Simulation summary

Compound; Space group; System; Theory; Remark; Result
Y4BSeS2; Imma; Imma order with 62% unlike pairs; r²SCAN+SOC; -; electronic density of states near the Fermi level (within about 0.4 eV) 0.309 states/eV per atom
Mg4SnSe5; R-3m; under +3.38% shear between [0001] and [11-20]; HSE06; doubtful; effective mass of electrons 0.27 m0
TcAuF6; R-3; -; PET-MAD-S 1.6 (machine-learned potential); -; "elastic stiffness coefficient c11 31.13 GPa; elastic stiffness coefficient c12 29.89 GPa; elastic stiffness coefficient c13 19.79 GPa; elastic stiffness coefficient c33 22.83 GPa; elastic stiffness coefficient c44 -14.45 GPa"
Zr2Mo2CN3; Imm2; uniaxial strain ε = +1% along [010]; r2SCAN; -; "distance from carbon to the furthest atom in its first coordination sphere 2.353 angstrom; average strain perpendicular to the loading direction -0.263 %"
Ba2Li6In; P-3m1; uniaxial strain ε = +1.5% along [0001]; LDA; -; atomic volume 26.4 Å3/atom
Ta4W5; P-3m1; -; LDA (VWN); -; electronic density of states near the Fermi level (within about 0.2 eV) 0.603 states/eV per atom
Zr2Sn; P4/nmm; -; HSE12s; -; electronic density of states near the Fermi level (within about 0.2 eV) 0.620 states/eV per atom
Sc3TiO2; P6_3/mmc; 6 GPa; r2SCAN; -; "cell parameter a 3.104 angstrom; lattice parameter c 19.91 angstrom; ρ 4.293 g/cm^3; mean nearest-neighbour distance 2.336 angstrom; average distance from the O site to its 6 nearest neighbors 2.229 angstrom"
MnAg5; Amm2; -; PET-OMat-S (machine-learned potential); not the ground state; bulk modulus K 85 GPa
L21 MnCo2Al; -; +0.8% isotropic strain within the (110) plane; PBEsol; -; "ρ 7.378 g/cm^3; mean nearest-neighbour distance 2.434 angstrom; shortest Al–neighbor distance in the first coordination shell 2.435 angstrom; distance from aluminum to the furthest atom in its first coordination sphere 2.454 angstrom; strain perpendicular to the (110) plane -0.479 %"
ordered Sn0.1Ge0.1Si0.8; Imm2; uniaxial ε_[001] = +2%, ε_⊥ = 0; HSE06; -; computed electronic band gap 0.84 eV
Sr2Pd3ZnGa4; P-4m2; -; WC; -; computed electronic band gap 0.00 eV
Mn2FeAs; F-43m; uniaxial strain ε = -0.5% along [111]; PBEsol; -; "electronic density of states near the Fermi level (within about 0.2 eV) 0.778 states/eV per atom; Fermi velocity averaged over the Fermi surface 1.673 10⁵ m/s; spin polarisation near the Fermi level 96.82 %; maximum site-projected spin moment 2.621 μ_B; strain energy 0.304 meV/atom; applied uniaxial stress (σ > 0 for tension) -1.662 GPa"
IrCu2Te6; P-31m; -; r2SCAN; -; "ρ 8.285 g/cm^3; mean nearest-neighbour distance 2.660 angstrom; cell parameter a 6.931 angstrom; lattice parameter c 5.227 angstrom; average distance from the Ir site to its 6 nearest neighbors 2.642 angstrom"
inverse Heusler Mn2CoSi; F-43m; -; LDA; doubtful: it includes the strain energy of another functional's geometry; heat of formation -0.33 eV per atom
Rb2UBr6; Fm-3m; -; HSE06; doubtful; "electronic density of states near the Fermi level (within about 0.2 eV) 0.921 states/eV per atom; spin polarisation near the Fermi level 100 %"
Ni3Tl2SeS; R3m; -; r2SCAN; -; bulk modulus K 63 GPa
MnMoP2; P6_3/mmc; -; PET-OMat-S (machine-learned potential); without LO-TO splitting; maximum zone-center phonon frequency (no LO-TO splitting) 416 1/cm
Cr2MoVN4; P-6m2; ordered, space group P-6m2, 18% unlike pairs; r2SCAN; -; "cell parameter a 2.764 angstrom; lattice parameter c 10.50 angstrom; ρ 7.333 g/cm^3; mean nearest-neighbour distance 2.054 angstrom"
NiGe2F6; C2/m; -; PBEsol+DMFT; -; "largest persistent d-electron local moment in the paramagnet 1.930 μ_B; largest equal-time local magnetic moment of any d shell 1.948 μ_B"
Ag7Pb; Fm-3m; -; r²SCAN+rVV10; -; atomic volume 18.2 Å3/atom
La2ZnPtO6; C2/m; -; r2SCAN; -; hole effective mass (harmonic mean over directions) 1.785 m0
CdSnTe2; P4/mmm; -; PBEsol; -; "electronic density of states near the Fermi level (within about 0.2 eV) 0.234 states/eV per atom; Fermi velocity averaged over the Fermi surface 6.682 10⁵ m/s; Hill shear modulus 23.48 GPa; aggregate Young's modulus Y (VRH) 61.15 GPa; elastic stiffness coefficient c11 80.66 GPa; elastic stiffness coefficient c12 51.32 GPa"
Co2Ag2Ir3; Cm; -; PBEsol; -; "electronic density of states near the Fermi level (within about 0.2 eV) 1.143 states/eV per atom; spin polarisation near the Fermi level -13.25 %; maximum site-projected spin moment 1.685 μ_B"
B19 TiPt; -; -; r2SCAN; -; "electronic density of states near the Fermi level (within about 0.2 eV) 0.875 states/eV per atom; Fermi velocity averaged over the Fermi surface 3.573 10⁵ m/s"
C20H20F6O4PS12; P-1; -; rVV10; without LO-TO splitting; maximum zone-center phonon frequency (no LO-TO splitting) 3086 1/cm
YCoGa5; P4/mmm; +2.25% isotropic strain within the (001) plane; MACE-MPA-0 (machine-learned potential); -; atomic volume 18.0 Å3/atom
Cd5HgSe3Te3; P3m1; -; Stillinger-Weber (force field); -; atomic volume 30.8 Å3/atom
Sc5RuPd4; P4/mmm; -; SevenNet-l3i5 (machine-learned potential); -; "Hill shear modulus 26.38 GPa; aggregate Young's modulus Y (VRH) 73.94 GPa; elastic stiffness coefficient c11 156.5 GPa; elastic stiffness coefficient c12 109.9 GPa; elastic stiffness coefficient c13 110.4 GPa; elastic stiffness coefficient c33 152.9 GPa"
ordered CdS0.4Se0.6; I4/mmm; -; PBEsol; -; heat of formation -0.49 eV per atom
ordered Co3Al0.5Ga0.5Si2; P6/mmm; -; HISS; -; computed electronic band gap 0.00 eV
CaSbS3; R-3; -; rev-vdW-DF2; -; atomic volume 26.3 Å3/atom